cubic SiGe(110)/cubic CuBr(110) interface by r2SCAN+rVV10 (remark: not checked against measurements) → VBO (SiGe relative to CuBr) -0.07 eV, CBO (SiGe relative to CuBr) -0.25 eV
TaN(10-11) (P-62m)/trigonal BaSb2O6(10-12) stack by r2SCAN+rVV10 → shortest interatomic distance across the interface 1.89 angstrom, interface dipole (ID) 0.22 eV
hexagonal Na3Sb(10-11)/trigonal SrMg2As2(10-11) interface by r2SCAN+rVV10 with HSE06 band edges → VBO (Na3Sb relative to SrMg2As2) 0.33 eV, CBO (Na3Sb relative to SrMg2As2) -0.64 eV
Al0.125Ga0.875As0.8125Sb0.1875/Cd0.0625Mg0.9375S0.6875Se0.3125 heterostructure, strained to Ge (110) by HSE06 + spin-orbit coupling → VBO (Al0.125Ga0.875As0.8125Sb0.1875 relative to Cd0.0625Mg0.9375S0.6875Se0.3125) 2.422 eV, computed E_g(Al0.125Ga0.875As0.8125Sb0.1875) 1.212 eV, computed E_g(Cd0.0625Mg0.9375S0.6875Se0.3125) 3.805 eV
cubic GaSb(100)/tetragonal Cu2HgSiTe4(001) stack by r2SCAN+rVV10 → W_sep 1.06 J m-2, shortest interatomic distance across the interface 2.51 angstrom, interface dipole (ID) 0.55 eV
MoSe2/InSe bilayer by r2SCAN+rVV10 → interlayer binding energy 14.18 meV/Å^2, interlayer distance 3.521 angstrom, interfacial dipole shift -0.017 eV
cubic In2O3(100) covered by cubic MgPd(100) by r2SCAN+rVV10 with HSE06 band edges (remark: this method failed a lab check: a barrier's change between two metals on one substrate) → electron Schottky barrier -0.66 eV, hole Schottky barrier 3.26 eV
1L-HfS2/Au(100) by r2SCAN+rVV10 with HSE06 band edges (remark: this method failed a lab check: a barrier's change between two contacts, against spectra) → electron Schottky barrier 0.326 eV, hole Schottky barrier 1.727 eV
H interstitial at the interface between Si0.5Ge0.5 and the Si(001) substrate, 1.69×10¹⁴ per cm² by r²SCAN (remark: the alloy is an ordered stand-in) → interstitial site energy in the bulk-like region of Si, referenced to the main interfacial site 0.00 eV, energy change on moving from the main interface site to an interstitial site in the interface 0.00 eV, energy of an interstitial in bulk Si0.5Ge0.5 relative to the main interface site 0.10 eV
B2 HoHg(110)/pyrochlore-type La2Zr2O7(110) stack by r2SCAN+rVV10 → shortest interatomic distance across the interface 2.14 angstrom, interface dipole (ID) 1.55 eV
orthorhombic perovskite BaTiO3(100) covered by orthorhombic HfSi2(010) by r2SCAN+rVV10 with HSE06 band edges (remark: this method failed a lab check: a barrier's change between two metals on one substrate) → electron Schottky barrier 0.33 eV, hole Schottky barrier 3.19 eV
film of crystalline Ti3Mo on amorphous Al2O3 by r²SCAN (remark: a learned potential made the glass; this method failed its lab check) → effective work function 3.509 eV
hexagonal WC(10-10)/orthorhombic PdF4(010) stack by r2SCAN+rVV10 (remark: this method failed a lab check: work of separation) → W_sep 2.56 J m-2
P-1 CaGe2O5(10-1) on I41/a BaMoO4(101) by r2SCAN+rVV10 → W_sep 0.83 J m-2, shortest interatomic distance across the interface 2.37 angstrom, interface dipole (ID) 0.60 eV
BN (P63/mmc) by r²SCAN (remark: a coarse k-mesh leaves it low) → electronic permittivity ε_el 3.9; vs experimental value: BN (phase not stated): electronic permittivity = 4.5 (optical dielectric constant)
Ni2Ge/AlP(001) by r2SCAN with HSE06 band edges (remark: this method failed a lab check: a barrier's change between two contacts on one III–V crystal; this method failed a lab check: a barrier's change between two nitrides or other such compounds on Si or Ge) → electron Schottky barrier 0.70 eV, hole Schottky barrier 1.56 eV
monoclinic MoTe2(001)/monoclinic HgCdO2(100) stack by r2SCAN+rVV10 → shortest interatomic distance across the interface 3.08 angstrom, interface dipole (ID) -0.19 eV
F-43m GaSb(110) on I-42d AgGaTe2(110) by r2SCAN+rVV10 with HSE06 band edges (remark: not checked against measurements) → VBO (GaSb relative to AgGaTe2) 0.51 eV, CBO (GaSb relative to AgGaTe2) 0.07 eV
ScIn3/3C-SiC(100) by r2SCAN with HSE06 band edges (remark: this method failed its lab check) → electron Schottky barrier 0.25 eV, hole Schottky barrier 1.97 eV
anti-K2NiF4-type Ca4P2O(101)/rhombohedral Te4O9(0001) interface by r2SCAN+rVV10 with HSE06 band edges → VBO (Ca4P2O relative to Te4O9) 1.92 eV, CBO (Ca4P2O relative to Te4O9) 0.34 eV
In2Se3-oct/HfSeS bilayer by r2SCAN+rVV10 with HSE06 band edges (remark: this method failed a lab check: barrier for holes) → VBO (HfSeS relative to In2Se3-oct) 0.750 eV
F-43m AlAs(110) on Pnma Sb2Se3(100) by r2SCAN+rVV10 → W_sep 0.43 J m-2, shortest interatomic distance across the interface 2.53 angstrom, interface dipole (ID) 0.64 eV
TiAl(101) coating on OsB2(110) by r2SCAN+rVV10 → interfacial distance 1.78 angstrom
Ag(001) coating on Sr-terminated SrZrO3(010) by r2SCAN+rVV10 with HSE06 band edges → electron Schottky barrier 2.45 eV